## ZrTi₂Fe₃(110) (P4/mmm), film 4.2 angstroms in thickness
SevenNet-l3i5 (machine-learned potential) results
surface formation energy: 1.68 J m⁻²

## AcScTeO₆(11-20) (P312), film 8.0 angstroms in thickness
DFT-HSE06 results
calculated E_g^dir: 3.950 eV

## URhSn (P-62m), neutral Rh-site vacancy (V(Rh)) (next to 3 Sn and 6 U), vs. pure elements, 27 atoms/cell
SevenNet-l3i5 (machine-learned potential) results
defect formation energy: 2.06 eV

## Cd3Zn2S3Te2 (Cm), (010) surface, 8.3 Å film
DFT-PBEsol results
surface formation energy: 0.32 J m⁻²

## ZrAlNb₂C₃ (Cm)
DFT-r2SCAN results
atomic volume: 12.8 A^3/atom

## Ni3ZnSi2 (P6/mmm), neutral Zn vacancy, 36-atom cell
DFT-HSE06 results
DOS within ~0.4 eV of E_F: 0.345 states/eV per atom

## W₂Ir₉Pt (P4/mmm), neutral Ir-site vacancy (V(Ir)) (site 4 of 4), supercell of 48 atoms
DFT-r2SCAN results
mean outward NN displacement Δr around the defect: -0.031 Å
largest host-atom relaxation distance: 0.116 Å

## Hf5In (P4/mmm), (110) surface, 6.6 Å film
DFT-HSE06 results
E_vac − E_F: 4.00 eV

## MgPb₃S₃Se (R3m), neutral Se-site vacancy (V(Se)), supercell of 32 atoms
DFT-r2SCAN results
mean outward NN displacement Δr around the defect: -0.121 Å
largest host-atom relaxation distance: 0.158 Å

## Ge2SeTe (P21/m)
optPBE-vdW results
calculated VBM–CBM gap: 0.26 eV

## Si5GeSn4 (Imm2), neutral Sn vacancy (site 3 of 4), 30-atom cell, from the pure elements
r2SCAN+SOC results
remark: doubtful: it includes the strain energy of another functional's geometry
defect formation energy: 3.27 eV

## In₃Al₂AsSb₄ (I-4m2)
PET-MAD-S 1.6 (machine-learned potential) results
elastic stiffness c44: 32.52 GPa
Poisson's ratio ν_H in the Hill approximation: 0.283
estimated Vickers hardness (empirical correlation): 3.753 GPa
speed of sound (longitudinal, polycrystalline): 4.004 km s⁻¹
v_t (polycrystal): 2.203 km s⁻¹
Debye temperature from elastic constants: 232.4 K

## YScO₃(10-11) (R-3), film 18.2 angstroms in thickness
HSE03+SOC results
electron affinity χ: 1.29 eV

## Cr2Rh3Pt4 (C2/m), (001) surface, 15.3 Å film
vdW-DF-cx results
remark: not the ground state
magnetic moment: 0.36 μB/atom

## TlAt (Fm-3m)
DFT-HSE06 results
atomic volume: 46.8 A^3/atom

## NbV₂ (Fd-3m), Mo-on-Nb substitution (Mo(Nb)), 1/8 substitution
MS-B86bl results
DOS within ~0.4 eV of E_F: 1.200 states/eV per atom

## Fe₂CoNi₄(110) (I4/mmm), film 7.0 angstroms in thickness
DFT-r2SCAN results
DOS within ~0.2 eV of E_F: 0.921 states/eV per atom
spin polarization P close to the Fermi level: -66.37 %
maximum local spin moment: 3.245 μ_B

## 1T-PtSe₂ (P-3m1), sheet, 2L
DFT (LDA) results
remark: doubtful: the gap is so narrow that the bands may be crossed or inverted
calculated E_g^dir: 0.725 eV

## Ni5PbAs (P4/mmm)
r2SCAN+rVV10 results
DOS within ~0.4 eV of E_F: 0.534 states/eV per atom

## TaPd₅Al₄(101) (P4/mmm), film 8.7 angstroms in thickness
DFT-r2SCAN results
E_vac − E_F: 4.27 eV

## ScTiPd₂(110) (P4/mmm), film 8.9 angstroms in thickness
DFT-HSE06 results
calculated VBM–CBM gap: 0.00 eV

## CsAuC₂(110) (P4/mmm), film 16.7 angstroms in thickness
optB88-vdW results
ionisation energy: 4.72 eV

## MgZn₅Te₆ (P3m1), Al-on-Zn substitution (Al(Zn)) (site 2 of 5), 1/15 substitution
TASK results
remark: doubtful: the moment doesn't fit the electron count, so bands are partly filled on this k-mesh
calculated widest DOS gap near the Fermi level E_F: 2.049 eV
calculated HOMO-LUMO gap: 0.000 eV

## CuPt-ordered InGaSb₂, neutral Li interstitial defect (Liᵢ), vs. pure elements, 28 atoms/cell
PET-MAD-S 1.6 (machine-learned potential) results
defect formation energy: -0.71 eV

## Pt₅Ag₆(100) (C2/m), film 9.1 angstroms in thickness
MS1 results
DOS within ~0.2 eV of E_F: 0.792 states/eV per atom

## Nb₄Au(001) (C2/m), film 10.8 angstroms in thickness
DFT (LDA) results
E_vac − E_F: 3.70 eV

## YScInN₃ (P2/m), neutral N interstitial (Nᵢ), vs. pure elements, 24 atoms/cell
r2SCAN+D3(BJ) results
defect formation energy: 2.07 eV

## Sr2B2S5 (P1), neutral Sr vacancy (10-fold site), 36-atom cell
r2SCAN+D3(BJ) results
net magnetic moment of the simulation cell (spin only): 0.000 μ_B
maximum local spin moment: 0.255 μ_B

## stannite Cu₂ZnGeS₄, Nb-on-Ge substitution (Nb(Ge)), 1/5 substitution
DFT (LDA) results
net magnetic moment of the simulation cell (spin only): 0.926 μ_B
maximum local spin moment: 0.610 μ_B

## Mg2CdZnSe4 (I-42m)
WC results
calculated E_g^dir: 1.470 eV

## K₃F₂Br(100) (Immm), film 10.7 angstroms in thickness
DFT-r2SCAN results
electron affinity χ: 0.86 eV

## LaYO₂, (11-20) film, about 13 Å thick, orientation given in the ordered crystal's axes, with lutetium in place of the outermost lanthanum
DFT-PBEsol results
mean nearest-neighbor separation: 2.190 Å
distance between the outermost atomic planes: 11.27 Å
substituent–host nearest-neighbor distance in the film: 2.079 Å